{"compound": "Sr₂CuZn₇", "space_group": "C222", "system": "Li-for-Zn substitution (site 4 of 5), 1 out of 21", "method": "r2SCAN", "D(E) averaged from about 0.4 eV below to about 0.4 eV above E_F [states/eV per atom]": 0.492}
{"compound": "NbSe₄", "space_group": "C2/c", "method": "TPSS", "D(E) averaged from about 0.4 eV below to about 0.4 eV above E_F [states/eV per atom]": 0.265}
{"compound": "iron(II) molybdate", "space_group": "F4̄3m", "system": "W-for-Mo substitution, 1 out of 4", "method": "r2SCAN", "remark": "doubtful: the run may have ended in a false, metastable or unconverged electronic or spin state", "D(E) averaged from about 0.4 eV below to about 0.4 eV above E_F [states/eV per atom]": 0.348, "spin polarization ratio near the Fermi energy [%]": -100}
{"compound": "W₃Se₂", "space_group": "I4/mmm", "method": "rVV10", "D(E) averaged from about 0.4 eV below to about 0.4 eV above E_F [states/eV per atom]": 0.806}
{"compound": "Sr₅As₃", "space_group": "P6₃/mcm", "method": "v2-sregTM", "D(E) averaged from about 0.4 eV below to about 0.4 eV above E_F [states/eV per atom]": 0.264}
{"compound": "Cu3Au-type NbIr₃", "system": "Co-for-Ir substitution, Co doping level: 4.17%", "method": "MS-B86bl", "D(E) averaged from about 0.4 eV below to about 0.4 eV above E_F [states/eV per atom]": 0.439}
{"compound": "CsCl-type RuSi", "space_group": "Pm-3m", "system": "Au substituting for Si, 1 in 16", "method": "HISS", "D(E) averaged from about 0.4 eV below to about 0.4 eV above E_F [states/eV per atom]": 0.158}
{"compound": "In₅N₂As₃", "space_group": "Imm2", "system": "S-for-As substitution (site 1 of 2), 1 out of 9", "method": "r2SCAN", "D(E) averaged from about 0.4 eV below to about 0.4 eV above E_F [states/eV per atom]": 0.115}
{"compound": "hexagonal yttrium disilicide", "method": "r2SCAN-L", "D(E) averaged from about 0.4 eV below to about 0.4 eV above E_F [states/eV per atom]": 0.526}
{"compound": "Ta₄V₃C₇", "space_group": "R3̄m", "system": "P-for-C substitution (site 4 of 4), P doping level: 4.76%", "method": "HSE12s", "D(E) averaged from about 0.4 eV below to about 0.4 eV above E_F [states/eV per atom]": 0.352}
{"compound": "BaPr₂CuO₅", "space_group": "P4/mbm", "system": "F-for-O substitution (4-fold site), 1 out of 20", "method": "PBEsol", "D(E) averaged from about 0.4 eV below to about 0.4 eV above E_F [states/eV per atom]": 1.185, "spin polarization ratio near the Fermi energy [%]": 93.39, "total spin magnetic moment of the cell [μ_B]": 13, "max. atomic spin moment m_s [μ_B]": 1.656}
{"compound": "YPt₃As", "space_group": "I4mm", "method": "r2SCAN", "D(E) averaged from about 0.4 eV below to about 0.4 eV above E_F [states/eV per atom]": 0.411}
{"compound": "Ti₄CuGaN₂", "space_group": "P6̄m2", "system": "neutral Ti-site vacancy (site 1 of 2), 32 atoms/cell", "method": "rMS-RPBEl", "D(E) averaged from about 0.4 eV below to about 0.4 eV above E_F [states/eV per atom]": 0.550}
{"compound": "YSc2RhAl3Si2", "space_group": "Amm2", "system": "neutral Rh vacancy, 36-atom cell", "method": "LDA", "D(E) averaged from about 0.4 eV below to about 0.4 eV above E_F [states/eV per atom]": 0.411}
{"compound": "HfN", "space_group": "P63/mmc", "system": "Cl substituting for N, 1 in 16", "method": "rev-vdW-DF2", "D(E) averaged from about 0.4 eV below to about 0.4 eV above E_F [states/eV per atom]": 0.235}
{"compound": "Sc3NiGa3Si2", "space_group": "P31m", "method": "LDA", "D(E) averaged from about 0.4 eV below to about 0.4 eV above E_F [states/eV per atom]": 0.451}
{"compound": "Y₄RhNi₃", "space_group": "Pmm2", "system": "Pt-for-Ni substitution (site 1 of 3), 1 out of 12", "method": "PBEsol", "D(E) averaged from about 0.4 eV below to about 0.4 eV above E_F [states/eV per atom]": 0.706}
{"compound": "La₅Ru₂Zn", "space_group": "Fmmm", "method": "PBEsol", "remark": "doubtful: it relaxed to a cell whose proportions differ from the given one's by over 8%", "D(E) averaged from about 0.4 eV below to about 0.4 eV above E_F [states/eV per atom]": 0.971}
{"compound": "TiMo2Se6", "space_group": "P3m1", "system": "neutral Mo vacancy (site 1 of 2), 36-atom cell", "method": "LDA", "D(E) averaged from about 0.4 eV below to about 0.4 eV above E_F [states/eV per atom]": 0.448}
{"compound": "BaSbAs₂", "space_group": "C2/m", "method": "rev-vdW-DF2", "D(E) averaged from about 0.4 eV below to about 0.4 eV above E_F [states/eV per atom]": 0.155}
{"compound": "ZrPt₂Si₂", "space_group": "P4/nmm", "system": "neutral Zr-on-Pt antisite defect (5-fold site), 40 atoms/cell", "method": "r2SCAN", "D(E) averaged from about 0.4 eV below to about 0.4 eV above E_F [states/eV per atom]": 0.413}
{"compound": "CoSn2", "space_group": "I4/mcm", "system": "Cr substituting for Co, 1 in 8", "method": "LDA", "remark": "doubtful: the run may have ended in a false, metastable or unconverged electronic or spin state", "D(E) averaged from about 0.4 eV below to about 0.4 eV above E_F [states/eV per atom]": 0.730, "total spin magnetic moment of the cell [μ_B]": 0.000, "max. atomic spin moment m_s [μ_B]": 0.000}
{"compound": "AgCu₈In₃", "space_group": "Cm", "system": "neutral Cu-site vacancy (site 2 of 4), 36 atoms/cell", "method": "r2SCAN", "D(E) averaged from about 0.4 eV below to about 0.4 eV above E_F [states/eV per atom]": 0.368}
{"compound": "Y₃IrPtAgIn₃", "space_group": "P3", "system": "neutral native In interstitial, 27 atoms/cell", "method": "r2SCAN+SOC", "D(E) averaged from about 0.4 eV below to about 0.4 eV above E_F [states/eV per atom]": 0.467}
{"compound": "MoFe3Ir12", "space_group": "P4/mmm", "method": "HSE06", "remark": "not the ground state", "D(E) averaged from about 0.4 eV below to about 0.4 eV above E_F [states/eV per atom]": 0.516, "spin polarization ratio near the Fermi energy [%]": 16.13, "max. atomic spin moment m_s [μ_B]": 3.697}
{"compound": "CaMg₈Al₄", "space_group": "C2/m", "system": "neutral Mg-site vacancy (12-fold site), 26 atoms/cell", "method": "PBEsol", "D(E) averaged from about 0.4 eV below to about 0.4 eV above E_F [states/eV per atom]": 0.423}
{"compound": "MgLa₂Au₃Ga₄", "space_group": "P4̄m2", "system": "neutral Ga-site vacancy (site 3 of 3), 30 atoms/cell", "method": "PBEsol", "D(E) averaged from about 0.4 eV below to about 0.4 eV above E_F [states/eV per atom]": 0.536}
{"compound": "Ti₅Sn₃O", "space_group": "P6₃/mcm", "method": "HSE06", "D(E) averaged from about 0.4 eV below to about 0.4 eV above E_F [states/eV per atom]": 0.482}
{"compound": "Ti₂Ag", "space_group": "I4/mmm", "method": "HISS", "D(E) averaged from about 0.4 eV below to about 0.4 eV above E_F [states/eV per atom]": 0.402}
{"compound": "Co3Ni", "space_group": "P63/mmc", "method": "HSE06", "remark": "doubtful: the run may have ended in a false, metastable or unconverged electronic or spin state", "D(E) averaged from about 0.4 eV below to about 0.4 eV above E_F [states/eV per atom]": 0.392, "spin polarization ratio near the Fermi energy [%]": -54.55, "max. atomic spin moment m_s [μ_B]": 2.046}
{"compound": "Ag₃BiTe₄", "space_group": "Pmn2₁", "method": "optB86b-vdW", "D(E) averaged from about 0.4 eV below to about 0.4 eV above E_F [states/eV per atom]": 0.632}
{"compound": "ZrNi₅Si", "space_group": "P4/mmm", "system": "neutral native Si interstitial, 28 atoms/cell", "method": "PBEsol", "D(E) averaged from about 0.4 eV below to about 0.4 eV above E_F [states/eV per atom]": 0.452}